Simulation summary

Formula & Space group & Functional & Calculated band gap [eV] \\
\hline
CsEuTe3O8 & P-1 & HSE & 2.41 \\
Li$_{2}$PbPaCl$_{8}$ & P$\bar{1}$ & HSE & 3.31 \\
Li3YSc2Te6 & C2/m & HSE & 1.34 \\
Ba$_{2}$Cu$_{2}$CoAmO$_{7}$ & Pmmm & HSE & 0.00 \\
SrCaAgGa & F$\bar{4}$3m & HSE & 0.00 \\
Fr4US5 & I4 & HSE & 2.20 \\
SrAu2SnSe4 & I222 & HSE & 1.31 \\
Ba6SbTe2I3 & C2/m & HSE & 0.00 \\
Ra$_{2}$Mn$_{3}$Bi$_{2}$O$_{2}$ & I4/mmm & HSE & 0.94 \\
Sr$_{3}$Pd$_{16}$O$_{32}$ & P$\bar{1}$ & r²SCAN & 0.00 \\
Li$_{4}$Mn$_{3}$Fe(BO$_{3}$)$_{4}$ & P1 & HSE & 3.88 \\
Li3Fe4CrO8 & C2/m & HSE & 0.80 \\
CsBiHgCl$_{6}$ & P312 & HSE & 4.11 \\
Mn$_{3}$CoPt$_{12}$ & P4/mmm & r²SCAN & 0.00 \\
CeWO$_{5}$ & C2/c & HSE & 2.76 \\
Ba5Mg19Si12 & P-62m & r²SCAN & 0.00 \\